[HSE06 + SOC] N-Nb₂O₅, holes (remark: The holes are so heavy that they may hop rather than move in bands, which the calculation assumes): maximum power factor divided by relaxation time at room temperature = 4.2 ×10¹⁰ W/(m K² s), maximum power factor divided by relaxation time at 600 K = 7.2 ×10¹⁰ W/(m K² s), maximum power factor divided by relaxation time at 900 K = 11 ×10¹⁰ W/(m K² s)
[r2SCAN + SOC] TiAsTe (Immm, No. 71), electrons (remark: The undoped crystal's own electrons and holes change the coefficient by 10 μV/K or more up to 10²⁰ per cm³ at 300 K, up to 10²¹ at 600 K and up to 10²¹ at 900 K, and the second set's often at heavier doping and lower temperature too. Those values, of which some even have their sign reversed, hang on the overlap, and on giving electrons and holes the same relaxation time. r2SCAN can close a real gap. HSE06 gives these bands no gap): maximum power factor divided by relaxation time at room temperature = 14 ×10¹⁰ W/(m K² s), maximum power factor divided by relaxation time at 600 K = 30 ×10¹⁰ W/(m K² s), maximum power factor divided by relaxation time at 900 K = 37 ×10¹⁰ W/(m K² s)
[DFT-HSE06] Ba₂NdBiO₆ (C2/m, No. 12), holes: maximum power factor divided by relaxation time at room temperature = 37 ×10¹⁰ W/(m K² s), maximum power factor divided by relaxation time at 600 K = 56 ×10¹⁰ W/(m K² s), maximum power factor divided by relaxation time at 900 K = 65 ×10¹⁰ W/(m K² s)
[HSE06 + SOC] Sr₄GaTaO₈ (Cmmm, No. 65), holes: maximum power factor divided by relaxation time at room temperature = 13 ×10¹⁰ W/(m K² s), maximum power factor divided by relaxation time at 600 K = 26 ×10¹⁰ W/(m K² s), maximum power factor divided by relaxation time at 900 K = 33 ×10¹⁰ W/(m K² s)
[HSE06 + SOC] wurtzite-derived Mg₂PN₃, holes: maximum power factor divided by relaxation time at room temperature = 12 ×10¹⁰ W/(m K² s), maximum power factor divided by relaxation time at 600 K = 35 ×10¹⁰ W/(m K² s), maximum power factor divided by relaxation time at 900 K = 61 ×10¹⁰ W/(m K² s)
[r2SCAN + SOC] In2GeS4 (Pnma), electrons (remark: The undoped crystal's own electrons and holes change the coefficient by 10 μV/K or more up to 10¹⁸ per cm³ at 900 K, and the second set's often at heavier doping and lower temperature too. Those values hang on the gap, and on giving electrons and holes the same relaxation time. r2SCAN usually makes a gap too narrow. HSE06 gives these bands a gap of 1.30 eV): maximum PF/τ at room temperature with a Seebeck coefficient of at least 100 μV/K in magnitude = 2.3 ×10¹⁰ W/(m K² s), maximum PF/τ at 600 K with a Seebeck coefficient of at least 100 μV/K in magnitude = 6.2 ×10¹⁰ W/(m K² s), maximum PF/τ at 900 K with a Seebeck coefficient of at least 100 μV/K in magnitude = 13 ×10¹⁰ W/(m K² s)
[HSE06 + SOC] BaGaGeH (P3m1, No. 156), electrons: maximum power factor divided by relaxation time at room temperature = 16 ×10¹⁰ W/(m K² s), maximum power factor divided by relaxation time at 600 K = 46 ×10¹⁰ W/(m K² s), maximum power factor divided by relaxation time at 900 K = 79 ×10¹⁰ W/(m K² s)
[HSE06 + SOC] ZnTiTeO₆ (P3̄1c, No. 163), holes: maximum power factor divided by relaxation time at room temperature = 27 ×10¹⁰ W/(m K² s), maximum power factor divided by relaxation time at 600 K = 35 ×10¹⁰ W/(m K² s), maximum power factor divided by relaxation time at 900 K = 37 ×10¹⁰ W/(m K² s)